Simulation summary

Task: estimate the transition-state theory on optB88-vdW//r²SCAN+rVV10 result for the reaction O-[C2H6ClSi]* + Hf(NMe2)4 → O-Hf(NMe2)3* + [C2H6ClSi]NMe2 (Hf(NMe2)4 = tetrakis(dimethylamido)hafnium) at a full inhibitor layer of dichlorodimethylsilane (bound by SiMe2Cl2 + H* → SiC2H6Cl* + HCl; 2.8 per nm²) on OH-terminated amorphous SiO2 (4.1 OH nm⁻²) (1.45 nm² periodic slab, gas held at 10 Pa) (remark: not checked against measurements; an unconfirmed saddle; one patch of a glass that a learned potential made; the slab has a lower form; with estimated vibrations).
Answer: log10[k(250 °C)/s⁻¹] for the adsorbed precursor state reacting -15.8